r2SCAN gives a single zinc impurity atom in NiAs-type platinum monobismuthide (remark: it replaces Bi; with a chemical potential of -0.56 eV for the replaced atom) an enthalpy of dissolution of the solute from its elemental form of -0.52 eV.
r2SCAN predicts that a single niobium impurity atom in B2 Rh5 Sc2 Zn1 (P4/mbm, tetragonal) (remark: it replaces Sc; with a chemical potential of -2.9 eV for the replaced atom) has an enthalpy of dissolution of the solute from its elemental form of -1.43 eV.
r2SCAN predicts that a single antimony impurity atom in hexagonal close-packed ruthenium (remark: it replaces Ru) has an enthalpy of dissolution of the solute from its elemental form of 0.91 eV, an E_sol at the solubility limit of 1.34 eV, a solute relaxation volume of 6.0 Å³ per solute atom and a vacancy–solute binding energy at the most strongly binding neighbor site of 0.69 eV.
r2SCAN gives a single vanadium impurity atom in awaruite (FeNi3) (remark: it replaces Fe; with a chemical potential of -0.51 eV for the replaced atom) an enthalpy of dissolution of the solute from its elemental form of -0.49 eV.